First-principles data

Ru substituting for Si at the (011) twin boundary in C54 TiSi<sub>2</sub> (solute coverage 0.88 nm⁻², axes a < b < c) was studied in RPBE (remark: not checked against measurements), where its E<sub>seg</sub> (best site, relative to the matching site in bulk TiSi<sub>2</sub>, negative if bound) equals -0.57 eV.